Computed values

crystal, space group, system, theory, remark, result
monoclinic Cu2GeO3, "Cc, monoclinic", -, r2SCAN, doubtful: the gap is so narrow that the bands may be inverted, conduction-band effective mass 0.73 m0
Cs2PbZn2S4, C2/m, +0.8% biaxial strain in the (001) plane, PBEsol, -, conduction-band effective mass 0.47 m0
PtNi7B4, Cmm2, -, r2SCAN, -, "mean density of states in a window of roughly ±0.4 eV centred on EF 0.607 states/eV per atom; Hill shear modulus 90.76 GPa; Hill-averaged Young's modulus 245.3 GPa; Voigt-Reuss-Hill Poisson ratio ν_VRH 0.351; speed of sound (longitudinal, polycrystalline) 6.311 km/s; polycrystalline shear wave velocity 3.022 km/s"
monoclinic CuWS4, "P2/c, monoclinic", P = 4 GPa, OFR2, -, mean density of states in a window of roughly ±0.4 eV centred on EF 0.483 states/eV per atom
trigonal MoSn3Se8, "P-3m1, trigonal", -, r2SCAN+rVV10, -, computed bandgap energy 0.00 eV
Rb2GeBr4, I4/mmm, -, LDA, -, directionally averaged hole effective mass (harmonic mean) 0.147 m0
monoclinic InSbS, "C2/m, monoclinic", -, r2SCAN+D3(BJ), -, ΔHf -0.46 eV atom⁻¹
trigonal CsKSeF6, "P312, trigonal", -, PBEsol+D3(BJ), -, mean atomic volume 21.3 Å^3/atom
GeSe2, Fdd2, -, r2SCAN, -, directionally averaged hole effective mass (harmonic mean) 3.350 m0
tetragonal CuAl2PSe2, "I-4m2, tetragonal", cell parameters taken from CuAl2PTe2, PBEsol, -, computed Eg (direct) 0.315 eV
Sc6Bi2SbTe3, C2/m, -, N12, doubtful: it includes the strain energy of another functional's geometry, ΔHf -0.84 eV atom⁻¹
monoclinic YNaSn2S4, "P2/m, monoclinic", -, r2SCAN50, -, computed Eg (direct) 3.324 eV
monoclinic C5H4N2S2, "P2_1/m, monoclinic", -, r2SCAN+D3(BJ), -, mass density 1.686 g/cm³; mean nearest-neighbor separation 1.240 Å; cell parameter a 6.312 Å; cell parameter along the b axis 6.419 Å; lattice constant c 7.945 Å; conventional unit cell angle β 107.1 degrees
tetragonal FeSn4, "P4/mcc, tetragonal", "(001) in-plane biaxial strain of +1.5%, no out-of-plane cell relaxation", optB88-vdW, -, computed bandgap energy 0.00 eV
C4H4I2ZnN2, C2/c, -, r2SCAN+D3(BJ), -, conduction-band effective mass 1.53 m0
bcc antimony, -, P = 2 GPa, vdW-DF, -, mean density of states in a window of roughly ±0.2 eV centred on EF 0.678 states/eV per atom; mean magnitude of the group velocity on the Fermi surface 13.21 10⁵ m/s
rhombohedral Ag2HfSO6, "R3, rhombohedral", -, SevenNet-l3i5 (machine-learned potential), -, elastic stiffness constant C11 -168.6 GPa; elastic stiffness constant C12 302.6 GPa; elastic stiffness constant C13 13.00 GPa; elastic stiffness constant C33 58.11 GPa; elastic stiffness constant C44 -191.3 GPa
cubic MgZrCo2, "Fm-3m, cubic", +4.5% isotropic strain within the (110) plane, EAM (force field), -, elastic strain energy 36.63 meV per atom; ⟨σ∥⟩ (tension positive) 7.227 GPa
tetragonal Ag5Sn4, "I4/mmm, tetragonal", -, r2SCAN, doubtful: it includes the strain energy of another functional's geometry, ΔHf 0.16 eV atom⁻¹
tetragonal CaCuZnGe2, "I-4m2, tetragonal", -, r2SCAN, -, mean atomic volume 18.0 Å^3/atom
MgCdZn4O6, P3m1, -, PBEsol, -, computed bandgap energy 0.26 eV
orthorhombic Sc4O, "Cmce, orthorhombic", strained +1.2% in shear between [001] and [010], r2SCAN, -, mean nearest-neighbor separation 2.239 Å; shortest Sc nearest-neighbour distance 2.232 Å; largest Sc–ligand distance in the first coordination shell 2.251 Å
monoclinic C16H12O2, "P2_1, monoclinic", -, rVV10, doubtful, directionally averaged hole effective mass (harmonic mean) 2.977 m0
ZrSnSe2Te2, P-3m1, on the lattice of ZrPtSe2Te2, rev-vdW-DF2, -, mean density of states in a window of roughly ±0.2 eV centred on EF 0.358 states/eV per atom